scandium-doped GaN, hexagonal BN-like polymorph with planarity enforced, 50% cation-site doping (epitaxially strained to the (0001) plane of the wurtzite phase at -1% biaxial strain, single Ga24Sc24N48 SQS) was studied in HSE06 on r²SCAN+rVV10 geometries (remark: not checked against measurements), where its valence band offset (this phase's VBM minus the wurtzite film's, aligned on the anions) equals 0.97 eV and its CBM relative to the wurtzite film's CBM (anion-aligned) equals -0.45 eV.
Within HSE06-D3(BJ)//r²SCAN+rVV10, the reaction Mo(CO)6 → Mo(CO)5* + CO at a full inhibitor layer of methanesulfonic acid (bound by MeSO3H + OH* → CH3SO3* + H2O; 3.4 per nm²) on non-crystalline SiO2 with 4.1 surface OH groups per square nanometer (1.45 nm² surface unit cell) (remark: not checked against measurements; one patch of a glass that a learned potential made; the slab has a lower form) is found to have an apparent activation energy relative to the separated reactants of 1.36 eV, a ΔE‡ (from the adsorbed state) of 2.04 eV, a shift of the transition-state energy by the inhibitor, inhibited less uninhibited surface, each at its best site of 1.11 eV, a ΔE_rxn (separated reactants → adsorbed products) of 1.22 eV and a ΔEr for non-interacting reactants going to non-interacting products of 1.34 eV.
Within r²SCAN + Boltzmann transport with a constant mean free path, Bi2Ta3S6 in P63/mcm (r2SCAN structure) (remark: not checked against measurements) is found to have an orbital magnetoresistance with the field perpendicular to the current (three-axis average, field × mean free path = 100 T nm) of 1.4 %, an orbital magnetoresistance with the field perpendicular to the current (three-axis average, field × mean free path = 1000 T nm) of 25 %, a longitudinal orbital MR ratio [ρ(B) − ρ(0)]/ρ(0) at Bℓ = 100 T nm, three-axis mean of 0.15 % and a longitudinal orbital MR ratio [ρ(B) − ρ(0)]/ρ(0) at Bℓ = 1000 T nm, three-axis mean of 2.5 %.
the first transition state in the aqueous cleavage of the Si-Si bond of Si(SiH3)2(OH)-SiH3 (a cluster model of silicon) by HF with HCl (3 further explicit waters, etchant at 1 mol/L, its parts already together, associative path; at this point: Si-F forms and 2 H transfers) was studied in B3LYP-D4/C-PCM, where its d(Si–Si) for the bond to the leaving group equals 2.441 Å, its magnitude of the unstable-mode frequency equals 328 cm-1, its forming Si–F bond distance equals 1.923 Å and its entering group–reaction centre–leaving group angle equals 177 °.
Within r2SCAN meta-GGA, Li_Zn at the ISF on the (111) plane in cubic ZnTe in #216 (defect charge of -1) is found to have a Q_Bader(Li), site nearest the fault plane of 0.87 e, a nearest-neighbour distance of Li at the site closest to the fault plane of 2.685 Å, a Bader charge of Li far from the fault of 0.86 e and a distance between Li and its closest neighboring atom, far from the fault of 2.675 Å.
gaseous S(OH)(OiPr) (name: hydroxo(isopropoxo)sulfur) was studied in B2GP-PLYP-D3(BJ)//ωB97X-D3(BJ) (remark: not checked against measurements), where its VIE equals 8.67 eV, its IE_ad equals 8.03 eV, its adiabatic electron affinity (anion optimises to a rearranged structure) equals 1.28 eV and its vertical detachment energy of the rearranged anion equals 2.02 eV.
Within r²SCAN with half a core hole, an O atom (neighbours Ga at 1.80 Å (which has 4 O), Zn at 1.90 Å (4 O), Zn at 2.13 Å (5 O)) in amorphous In-Ga-Zn oxide (In:Ga:Zn = 1:3:6) (defect-free, quenched sample 2, 1 eV broadening, energy scale calibrated to ZnO's measured peak) (remark: such values missed their lab check; a learned potential made the glass) is found to have an E_onset (O K-edge, σ = 0.25 Mb) of 531.71 eV, an absorption-weighted mean photon energy ⟨E⟩ at the O K edge from 528 to 548 eV of 538.89 eV, an O K-edge XAS peak position (1st of 3 peaks) of 535.3 eV, an O K-edge XAS peak position (peak 2 of 3) of 538.1 eV and an E_peak (O K-edge absorption, peak 3 of 3) of 545.1 eV.
Within transition-state theory with Eckart tunneling on r²SCAN-D4//ωB97X-D3(BJ), the gas-phase reaction HF + SiCl(OSiH3)3 → HCl + SiF(OSiH3)3 (second reactant: a molecular model of a chloride; surface modeled: silica) (remark: not checked against measurements) is found to have a log₁₀[k∞(100 °C)/(cm³ molec⁻¹ s⁻¹)] of -28.7, a log₁₀[k∞(200 °C)/(cm³ molec⁻¹ s⁻¹)] of -25.6, a log₁₀[k∞(300 °C)/(cm³ molec⁻¹ s⁻¹)] of -23.6 and a log₁₀[k∞(400 °C)/(cm³ molec⁻¹ s⁻¹)] of -22.1.
Within optB88-vdW//rev-vdW-DF2, an adlayer of Cp on Al-terminated γ-TiAl(110) (1.83 nm² surface supercell) (remark: not checked against measurements; the surface itself rearranges; at best metastable in rev-vdW-DF2; a forced packing, past saturation) is found to have an E_form per adsorbate (mean, 5.5 nm⁻², reference states CH4(g), H2(g)) of 6.14 eV.
Within r²SCAN-D4//PBE0-D3(BJ), the gas-phase reaction [Zn(Me-amd)2]2 → 2 Zn(Me-amd)2 (Me-amd: N,N'-dimethylacetamidinato) (remark: not checked against measurements) is found to have an enthalpy change of dissociation at 298 K of 141.0 kJ/mol.
the gas-phase dissociation MoCl4(OH) → MoCl3(OH) + Cl was studied in B2GP-PLYP-D3(BJ)//ωB97X-D3(BJ) (remark: not checked against measurements), where its bond cleavage energy at 0 K equals 2.35 eV.
A surface Si atom (bonded to 3 Si, and to C of the adsorbate; 0.4 Å below the adsorbate-free surface's top heavy atom; one of 2 alike) beside intact adsorbed CF2 on clean Si(100)-p(2×2) surface with asymmetric dimers (adsorbed at an areal density of 0.85/nm²) was studied in r²SCAN ΔSCF on r²SCAN+rVV10 geometries, where its Si 2p3/2 XPS peak position on a binding-energy scale zeroed at the adsorbate-free surface's vacuum level and calibrated with one measured line equals 104.10 eV, its Si 2p3/2 relative binding energy (substrate line set to zero) equals -0.15 eV, its Si 2p3/2 core-level shift excluding final-state screening, relative to the same line of the substrate equals -0.18 eV and its final-state term of ΔEB(Si 2p3/2) relative to the substrate peak equals 0.03 eV.
Within r²SCAN with HSE06 band edges, a Mo interstitial defect (Mo_i) in monoclinic Al7InN8 in #8 (chemically ordered alloy) (remark: a lower state may be missing; less sure for a partly filled d or f shell; the host's gap may be too narrow) is found to have a (+/0) defect level above the top of the valence band of 4.04 eV and a (+/0) defect level below the bottom of the conduction band of 0.49 eV.
orthorhombic CuZr2Si4 in #63 (r²SCAN meta-GGA geometry, axes labelled b, a, c from longest to shortest) was studied in DFT (PBEsol), where its areal ballistic conductance for transport normal to the (111) plane equals 0.334 ×10¹⁵ S/m².
rock-salt AlN doped with 8.33 at.% Sc (cation basis) (σ = 0, single SQS configuration, Al44Sc4N48) was studied in r²SCAN+rVV10, where its a lattice parameter equals 4.081 Å.
Within HSE06 hybrid DFT, a defect pair of an Y-on-Al substitution and an Al vacancy (Y_Al–V_Al) in AlN (total spin moment of 2 μB in the +1 charge state and 3 μB in the 0 charge state, with a metastable structure in the +1 charge state) (remark: the same atoms are lower as another defect; may be a broken-symmetry spin state; the spin is unsure; such energies were too low in their lab check) is found to have a classical (Franck-Condon) emission energy for radiative electron capture at charge +1 of 4.21 eV, an E_abs for electron photoemission to the conduction band from q = 0 (vertical) of 5.50 eV, a vertical emission energy for radiative hole capture at charge state 0 of 0.09 eV and a vertical photoionization energy for hole emission from charge state +1 of 1.38 eV.
Within r2SCAN meta-GGA, a Si dangling bond (backed by one Ge, one O and one Si) near the interface of SiO2 on Si0.5Ge0.5(001) strained to Si (0.7 Å into the Si0.5Ge0.5 from interface 2, total charge +1, reaction: among the atoms of Si-H + H in a bond of the channel, a step that breaks Si-H and Si-H and forms Si-Si and H-H) (remark: one path at one site in one model; a more direct path may be much lower; only H's modes are counted; the same calculation in HSE06 missed its lab check) is found to have a zero-point energy correction to the forward activation energy, with hydrogen of -0.142 eV, a ZPE correction to Ea,fwd with D in place of H of -0.101 eV, a zero-point vibrational energy correction to the reverse activation barrier, ordinary hydrogen (¹H) of -0.126 eV, a zero-point correction to the reverse barrier with deuterium of -0.089 eV, a zero-point energy correction to the reaction energy, with hydrogen of -0.017 eV and a change in reaction energy due to zero-point energy, deuterated of -0.012 eV.
surface-bound Si3H8 on silicon-terminated TaSi2(10-12) was studied in r²SCAN+rVV10//rev-vdW-DF2 (remark: the same calculation in rev-vdW-DF2 missed its lab check; some starts fell apart, so it may be short-lived), where its chemisorption or physisorption energy (negative if bound) equals -1.23 eV and its energy of formation from SiH4(g) and H2(g) equals -1.04 eV.
An O atom (bonded to 2 In, 1 Ga and 1 Zn; 3.06 Å from the defect) at an O vacancy (charge +2; the missing O was bonded to 1 In, 1 Ga and 2 Zn; nearest metals Zn at 2.1 Å, Zn at 2.2 Å, In at 2.4 Å, Ga at 2.5 Å and In at 3.0 Å) in amorphous In-Ga-Zn oxide (In:Ga:Zn = 2:1:3) was studied in HSE06 on r²SCAN geometries (remark: such values missed their lab check; a learned potential made the glass), where its ¹⁷O quadrupolar coupling constant C_Q equals 3.39 MHz.
Pd_W at the unstable stacking fault along the 1/2[11-1] slip path on (112) in cubic W in #229 was studied in RPBE on r²SCAN geometries (remark: not checked against measurements), where its segregation energy at the site closest to the fault plane (negative = bound) equals -1.215 eV.
Within r²SCAN on PBEsol geometries, osmium atoms randomly occupying aluminum lattice sites in cubic AlOs in #221 (defect-to-lattice-site ratio 6.1:100, corresponding to 12% of the aluminum positions) (remark: run without spin, though such a defect may be magnetic) is found to have a Fermi-level DOS per atom of 0.67 states/(eV atom).
An O atom (of a hydroxyl; neighbours In at 2.12 Å (which has 5 O), In at 2.21 Å (6 O), Zn at 2.36 Å (5 O); H at 0.984 Å; 0.98 Å from the defect) at interstitial H (charge +1; as a hydroxyl; nearest metals Ga at 2.5 Å, In at 2.5 Å, In at 2.5 Å, Zn at 2.7 Å and In at 3.3 Å) in amorphous indium gallium zinc oxide with an atomic ratio of In:Ga:Zn = 4:1:1 (1 eV broadening applied, energy calibrant: measured ZnO peak) was studied in r²SCAN with a full core hole (remark: not checked against measurements; a learned potential made the glass), where its O K-edge XAS peak cross-section (1st of 4 peaks) equals 0.92 Mb, its O K-edge XAS intensity at the top of peak 2 of 4 (as a cross section) equals 1.10 Mb, its σ_peak (O K-edge XAS, peak 3 of 4) equals 0.78 Mb and its O K-edge NEXAFS peak height (absolute cross section, 4th of 4 peaks) equals 0.67 Mb.
Within PW6B95-D3(BJ)//ωB97X-D3(BJ), the gas-phase reaction MoOCl4 + HOSiH2OSiH2OH → MoO(OSiH2OSiH2OH)Cl3 + HCl (second reactant: a molecular model of a pair of neighbouring silanols; surface modeled: silica) (remark: not checked against measurements; a proton relay through the neighboring OH wasn't searched, and can be far lower) is found to have a ΔH‡(298 K) relative to separated reactants on the singlet surface of -0.2 kJ/mol.
Within HSE06 (partly with r²SCAN force constants) + T-matrix and Boltzmann transport, a Pd-on-C substitution (Pd_C) in 4H-SiC in #186 (4H phase, 1×10²⁰ cm⁻³ defects on C h sites, charge state +2, without free-carrier scattering) (remark: the same calculation in r2SCAN missed its lab check on dopants that give free carriers; the defect's scattering is probably a little low; from a small supercell, whose images affect the defect strongly) is found to have a mean phonon-defect scattering rate at 2 THz (force-constant perturbation only) of 2.2 ns⁻¹, a mean phonon-defect scattering rate at 3 THz (force-constant perturbation only) of 560 ns⁻¹, a mean phonon-defect scattering rate at 4 THz (force-constant perturbation only) of 140 ns⁻¹, a mean phonon-defect scattering rate at 6 THz (force-constant perturbation only) of 25 ns⁻¹, a mean phonon-defect scattering rate at 8 THz (force-constant perturbation only) of 79 ns⁻¹ and a mean phonon-defect scattering rate at 12 THz (force-constant perturbation only) of 99 ns⁻¹.
CCCCC(ads) → CCCC(ads) + C(ads) on mixed-terminated (Al/Rh) RhAl(110) was studied in harmonic transition-state theory on r²SCAN+rVV10//rev-vdW-DF2 (remark: the same calculation in rev-vdW-DF2 missed its lab check on barriers), where its base-10 logarithm of the forward reaction rate constant in s⁻¹ at 200 °C equals -9.5, its base-10 logarithm of the forward reaction rate constant in s⁻¹ at 300 °C equals -5.7, its base-10 logarithm of the forward reaction rate constant in s⁻¹ at 400 °C equals -3.0 and its log10 of the backward rate constant in site⁻¹ s⁻¹ at 300 °C and unit coverages equals 1.7.
the gas-phase ion-pair formation e⁻ + BMe2Et → BMe2⁺ + C2H5⁻ + e⁻ was studied in ωB97M-V//ωB97X-D3(BJ) (remark: not checked against measurements), where its thermochemical onset at 0 K equals 10.42 eV.
cubic InP in #216 (under hydrostatic tension) was studied in r2SCAN meta-GGA, where its energy change ΔE from the unstrained state at 12% average linear strain equals 469.4 meV per atom, its energy change ΔE from the unstrained state at 14% average linear strain equals 597.5 meV per atom, its energy change ΔE from the unstrained state at 16% average linear strain equals 730.4 meV per atom and its energy change ΔE from the unstrained state at 18% average linear strain equals 866.0 meV per atom.
the gas-phase EI fragmentation pathway Si2HCl5 + e⁻ → [SiCl3]⁺ + SiHCl2 + 2e⁻ (parent molecule: pentachlorodisilane) was studied in ωB97M-V//ωB97X-D3(BJ) (remark: not checked against measurements), where its thermochemical onset at 0 K equals 11.07 eV.
a vacuum-separated ZrO2 (-111) slab containing 5 cation layers and constructed from the monoclinic structure (space group P21/c) (1 O_ads (peroxide)/44 Å² on each face) was studied in r²SCAN+rVV10 (remark: the same calculation in HSE06 missed its lab check; the k-mesh can miss a band edge), where its ionisation energy from the bulk band edge (mean of both faces) equals 7.37 eV.
an MFM capacitor of tetragonal (P4mm) BaTiO3 (001) with its TiN(001) top and bottom electrodes shorted (17 cation planes thick, ending in TiO2, rock-salt TiN strained to fit the film, abrupt single-domain model, planes counted from the interface that the polarization points away from) was studied in r²SCAN+rVV10 (remark: not checked against measurements; the electrode is strained by up to 6.1%), where its out-of-plane polar shift between the cation and anion sublattices at cation layer 13 equals 0.09 Å, its out-of-plane polar shift between the cation and anion sublattices at cation layer 14 equals 0.06 Å, its out-of-plane polar shift between the cation and anion sublattices at cation layer 15 equals 0.06 Å, its out-of-plane polar shift between the cation and anion sublattices at cation layer 16 equals 0.04 Å and its out-of-plane polar shift between the cation and anion sublattices at cation layer 17 equals -0.01 Å.
the gas-phase dissociation PhCHO → Ph + HCO (parent molecule: benzaldehyde) was studied in r²SCAN-D4//ωB97X-D3(BJ) (remark: not checked against measurements), where its bond cleavage energy at 0 K equals 3.99 eV.
Within HSE06 on r²SCAN+rVV10 geometries, graphitic-like hexagonal ZnO (planarity enforced) with all-Mg cation columns along c making up 25% of the cation sites (fully relaxed Zn36Mg12O48 supercell) (remark: this method missed its lab check) is found to have a computed band gap Eg (counting any defect levels) of 2.94 eV.